compound & symmetry & case & theory & remark & result \\
\hline
HfC & Fm-3m & interstitial Ru & optB86b-vdW on r²SCAN geometries & not checked against measurements & Ru defect formation energy (reference: elemental bulk Ru) 8.72 eV \\
surface reaction Al(CH$_{3}$)$_{2}$ClI* → Al(CH$_{3}$)$_{2}$Cl* + I* over η2-CuAl(001) (Al/Cu termination, b < c < a setting) & - & - & rev-vdW-DF2 & - & Al–I distance in the transition state, breaking bond 3.01 angstrom; imaginary frequency of the transition state (magnitude, rigid slab) 51 cm-1; Bader charge on the adsorbate in the transition state (net) -0.93 e; change in forward activation energy on including zero-point energy -0.01 eV \\
pristine (0001) facet of Co & - & ordered monolayer of the carboxylic acid C19H38O2 (R-COOH → RCOO* + ½ H2, R = octadecyl), 5.44 molecules per nm², 2 per cell & rev-vdW-DF2 & this kind of calculation missed its lab check; such tilts were far too large & mean polar angle of the tail axes w.r.t. the surface normal 24 deg \\
an extra Ni atom in amorphous sp²-bonded BN & - & mean over cells' lowest sites & PBEsol on r²SCAN geometries & not checked against measurements; the glass is a bond-switching model; inside a band & (2+/1+) CTL above the VBM -0.23 eV \\
fluorinated monoclinic HfO2(-111), with 18.3 F per nm² & - & surface Hf atom (bonded to 4 F and 4 O; 2.2 Å below the adsorbate-free surface's top heavy atom) beside intact adsorbed WF6, coverage 0.76 per nm² & HSE06 ΔSCF on r²SCAN+rVV10 geometries & its lab check passed, but had no case like this; the surface is metastable, as it has a lower form; a bond of the surface opens; less sure for a transition metal in a compound & Hf 4f7/2 CLS relative to the substrate component 1.06 eV \\
pristine (111) facet of Rh & - & ordered monolayer of the phosphonic acid C11H23O3P (R-PO(OH)2 → RPO3H* + ½ H2, R = undec-10-enyl) & r²SCAN+rVV10 on rev-vdW-DF2 geometries & this kind of calculation missed its lab check & optimal packing density among 3.22, 4.02 and 4.6 (lowest energy per molecule) 4.02 molecules/nm² \\
non-crystalline In-Zn oxide of metal composition In:Zn = 2:1 & - & In atom (bonded to 6 O; 2.88 Å from the defect) at interstitial H (charge -1; as a hydroxyl; nearest metals Zn at 2.5 Å, Zn at 2.6 Å, In at 2.7 Å, In at 2.8 Å and In at 2.9 Å) & r²SCAN & not checked against measurements; a learned potential made the glass; metals trap two of the electrons, and in HSE06 such forms are almost never as stable as charge +1; includes a lasting rearrangement of the glass; without the cell's charged background, about 0.2 eV higher per unit of positive charge; with the core hole its sign may differ & initial-state chemical shift of the In 1s binding energy from its mean in the defect-free film -0.33 eV; In 1s binding energy shift in the initial-state approximation, relative to the same atom without the defect -0.05 eV \\
reaction Ni(CH2CHCH)(Cp)* → Ni(Cp)* + CH2CHCH* on Ni/Si-terminated NiSi(010) (axes b < a < c) & - & - & harmonic transition-state theory on optB88-vdW//rev-vdW-DF2 & the same calculation in rev-vdW-DF2 missed its lab check on barriers & log10 of the reverse rate coefficient in s⁻¹ per surface site at 300 °C, for unit coverages of the reacting species 1.2 \\